Computed values

Within r²SCAN+rVV10, sulfur at the arsenic position in As$_{2}$CsKP [#69] (site fraction 1/12) is found to have a net spin magnetisation per cell of 1 μB and a largest local spin magnetic moment μ$_{spin}$ of 0.115 μB.
Within AM05, nickel at the rhodium position in LiRhSnZr [#216] (site fraction 1/8) (remark: doubtful: the moment doesn't fit the electron count, so bands are partly filled on this k-mesh) is found to have a net spin magnetisation per cell of 0.757 μB and a largest local spin magnetic moment μ$_{spin}$ of 0.098 μB.
A neutral potassium self-interstitial in FeKMo$_{2}$O$_{8}$ [#164] (supercell of 36 atoms) was studied in GGA-PBEsol, where its net spin magnetisation per cell equals 14 μB and its largest local spin magnetic moment μ$_{spin}$ equals 3.735 μB.
Within HSE12, Al substituting for Ge in β-MoGe2 [I4/mmm] (1 in 18) is found to have a density of states N(E) averaged over approximately E$_{F}$ ± 0.4 eV of 0.186 states/eV per atom.
Ge2Si3C5 [Imm2] was studied in r²SCAN, where its density of states N(E) averaged over approximately E$_{F}$ ± 0.2 eV equals 0.129 states/eV per atom.
Within HSE, the (101) surface of Pt5Zn4Ga [P4/mmm] (8.4 Å film) is found to have a density of states N(E) averaged over approximately E$_{F}$ ± 0.2 eV of 0.221 states/eV per atom.
the In$_{2}$MgSe$_{4}$(101) surface [#121] (film 10.3 angstroms in thickness) was studied in HSE, where its electron affinity equals 4.46 eV.
Within r²SCAN+SOC, Pd substituting for Cu in CuAuSn [I4/mmm] (1 in 10) (remark: doubtful: it includes the strain energy of another functional's geometry) is found to have a substitution energy E$_{sub}$ of -0.67 eV.
Cadmium at the magnesium position (12-fold site) in In$_{2}$Mg$_{6}$Zn [#189] (site fraction 1/18) was studied in GGA-PBEsol, where its substitution energy E$_{sub}$ equals 0.08 eV.
Within r²SCAN, F$_{5}$Fr$_{2}$Zn [#123] is found to have a lattice parameter a of 6.571 Å and a cell length c of 4.176 Å.
Within r²SCAN, LiIrPb2O6 [R3] is found to have a lattice parameter a of 5.587 Å and a cell length c of 13.95 Å.
Zirconium at the hafnium position (site 3 of 3) in C$_{7}$Hf$_{5}$Ti$_{2}$ [#2] (site fraction 1/10) was studied in HISS, where its density of states N(E) averaged over approximately E$_{F}$ ± 0.4 eV equals 0.089 states/eV per atom.